First-principles data

formula, space group, system, method, result
Zr₂OsIrSb₂(112) surface, P4̄m2, -, r²SCAN, surface energy per unit area 1.62 J m-2
Gd₈W₇Mo₅O₄₈, P1, -, r²SCAN, G-modulus 15 GPa; elastic modulus 38 GPa
Ni8Cu, I4/mmm, -, r²SCAN, incompressibility 213 GPa
TlCuO, P4/nmm, -, r2SCAN+U, crystallographic density Dx 7.89 g/cm^3; energy relative to the most stable decomposition products 26 meV atom⁻¹
Ga₂O₃, R3̄, -, an optimally tuned hybrid (PBE-based), tuned short-range Hartree–Fock exchange fraction 24.6 %; WF spread Ω for the orbital used to tune the hybrid 1.23 Å²
BaGa₃AlThN₆, P1, start: r²SCAN, GW (G0W0@r2SCAN), theoretical bandgap energy 3.61 eV
LaRu₂RhB₂, Cmmm, gap: HSE06, "Meep, on r2SCAN", mask-induced best-focus difference between two pitches 5.6 nm; contrast for dense lines and spaces on the mask 96.0 %
Sc₆Zr₂C₆NH, Fm3̄m, spin-orbit: if heavy, linear response in r2SCAN, "λep (r2SCAN, with any SOC correction) 0.53"